Simulation summary

[HSE06 hybrid DFT] ordered Ba0.5Sr0.5ZrAs2O8 in No. 12 (remark: doubtful: the cell and its end members may not have kept one structure): energy of mixing from BaZrAs2O8 and SrZrAs2O8 in the C2/m structure = 3.468 meV/atom